Simulation summary

1. Mg at the Σ = 9 (114)[1-10] symmetric tilt grain boundary in fcc Ir, substitutional at Ir site, 3.19 solute atoms/nm²: PBEsol + Landauer transport (remark: the same calculation in r2SCAN missed its lab check on pure metals' clean boundaries; a lower structure may exist; may not be converged) additional specific resistance due to the solute 0.299 fΩ m², resistance–area product (RA) 0.842 fΩ m², mean electron reflection probability 63.5 %, area-normalised Landauer conductance, G/A 0.7545 ×10¹⁵ S/m²
2. carbon at the symmetric [001] tilt boundary Σ13 (510) of bcc tungsten, at interstitial sites, 1.3 atoms nm⁻² of solute: LAK + Landauer transport (remark: the same calculation in r2SCAN missed its lab check on pure metals' clean boundaries; may not be converged) additional specific resistance due to the solute 0.012 fΩ m², resistance–area product (RA) 0.869 fΩ m², mean electron reflection probability 40.3 %, area-normalised Landauer conductance, G/A 0.4640 ×10¹⁵ S/m²
3. Co replacing Sc at the Σ = 11 (113)[1-10] symmetrical tilt grain boundary in Cu3Au-type Al3Sc, number of solute atoms per unit GB area = 0.9 nm⁻²: LDA + Landauer transport (remark: the same calculation in r2SCAN missed its lab check on pure metals' clean boundaries; the functionals differ widely on the added resistance; what a magnetic solute adds depends strongly on the functional; the functionals differ on the solute's moment; may not be converged; its magnetic state is unsure) additional specific resistance due to the solute 0 fΩ m², resistance–area product (RA) 1.71 fΩ m², mean electron reflection probability 49.6 %, area-normalised Landauer conductance, G/A 0.2891 ×10¹⁵ S/m²
4. Mg at the Σ19 (331)[1-10] symmetric tilt grain boundary in fcc Cu, substituting for Cu, 3.59 solute atoms per nm²: r2SCAN + Landauer transport (remark: this method missed its lab check on pure metals' clean boundaries; may not be converged) additional specific resistance due to the solute -0.021 fΩ m², resistance–area product (RA) 0.234 fΩ m², mean electron reflection probability 21.3 %, area-normalised Landauer conductance, G/A 0.9106 ×10¹⁵ S/m²
5. Sn-doped Σ7 (321)[-111] symmetric tilt grain boundary of fcc Rh, substitutional at Rh site, 3.7 solute atoms/nm²: LAK + Landauer transport (remark: the same calculation in r2SCAN missed its lab check on pure metals' clean boundaries; may not be converged) additional specific resistance due to the solute 0.112 fΩ m², resistance–area product (RA) 0.607 fΩ m², mean electron reflection probability 58.5 %, area-normalised Landauer conductance, G/A 0.9647 ×10¹⁵ S/m²
6. cobalt substituted for nickel at the (101) twin boundary in MnP-structured NiSi, number of solute atoms per unit GB area = 0.99 nm⁻²: PBEsol + Landauer transport (remark: the same calculation in r2SCAN missed its lab check on pure metals' clean boundaries; a lower structure may exist; the solute hardly binds there; the solute's site lies off the boundary plane; may not be converged) additional specific resistance due to the solute 0.14 fΩ m², resistance–area product (RA) 1.75 fΩ m², mean electron reflection probability 52.5 %, area-normalised Landauer conductance, G/A 0.3006 ×10¹⁵ S/m²
7. Ni substituting for Al at the Σ9 (221)[1-10] symmetric tilt grain boundary in CsCl-type RuAl, 1.25 solute atoms per nm²: LAK + Landauer transport (remark: the same calculation in r2SCAN missed its lab check on pure metals' clean boundaries; may not be converged) additional specific resistance due to the solute 0.174 fΩ m², resistance–area product (RA) 1.07 fΩ m², mean electron reflection probability 59.6 %, area-normalised Landauer conductance, G/A 0.5550 ×10¹⁵ S/m²
8. Sn-for-Al substitution at the (211) twin boundary in θ-CuAl2, number of solute atoms per unit GB area = 2.71 nm⁻²: r2SCAN + Landauer transport (remark: this method missed its lab check on pure metals' clean boundaries; may include another fault beside the boundary; may not be converged) additional specific resistance due to the solute 0.022 fΩ m², resistance–area product (RA) 0.936 fΩ m², mean electron reflection probability 47.1 %, area-normalised Landauer conductance, G/A 0.5032 ×10¹⁵ S/m²
9. Mg solutes at the symmetric Σ11 (113)[1-10] tilt boundary in fcc Al, substitutional at Al site, 7.56 solute atoms/nm²: LAK + Landauer transport (remark: the same calculation in r2SCAN missed its lab check on pure metals' clean boundaries; may not be converged) additional specific resistance due to the solute 0.128 fΩ m², resistance–area product (RA) 0.489 fΩ m², mean electron reflection probability 40.8 %, area-normalised Landauer conductance, G/A 0.8339 ×10¹⁵ S/m²
10. Mn_Ni at the Σ5(210)[001] STGB in NiAl (CsCl structure), number of solute atoms per unit GB area = 5.45 nm⁻²: r2SCAN + Landauer transport (remark: this method missed its lab check on pure metals' clean boundaries; the solute changed the boundary's structure; what a magnetic solute adds depends strongly on the functional; may not be converged) additional specific resistance due to the solute 0.172 fΩ m², resistance–area product (RA) 0.990 fΩ m², mean electron reflection probability 50.2 %, area-normalised Landauer conductance, G/A 0.5068 ×10¹⁵ S/m²